compound	case	functional	remark	result
In on Al's site near the interface of amorphous Al2O3 on amorphous InGaZnO4	0.2 Å into the amorphous InGaZnO4 from interface 1, at a site bonded to 5 O	DFT-HSE06	one site in one model; a metastable level; this method missed its lab check	thermodynamic charge-state transition energy (+2/+1) measured from the valence band top of amorphous InGaZnO₄ 1.70 eV; EC − Et (+2/+1, a-InGaZnO₄) 0.92 eV; thermodynamic charge-state transition energy (+2/+1) measured from the valence band top of amorphous Al₂O₃ 1.31 eV; EC − Et (+2/+1, a-Al₂O₃) 4.13 eV; thermodynamic charge-state transition energy (+1/0) measured from the valence band top of amorphous InGaZnO₄ 0.93 eV; EC − Et (+1/0, a-InGaZnO₄) 1.69 eV
missing O atom near the interface of amorphous SiO₂ with amorphous InGaZnO₄, atomistic model 2	0.4 Å into the a-SiO₂ from interface 1	TASK	one site in one model; a metastable level in HSE06; includes a wider rearrangement of the stack; the same calculation in HSE06 missed its lab check	thermodynamic charge-state transition energy (+2/+1) measured from the valence band top of amorphous InGaZnO₄ 1.00 eV; thermodynamic charge-state transition energy (+1/0) measured from the valence band top of amorphous InGaZnO₄ 0.63 eV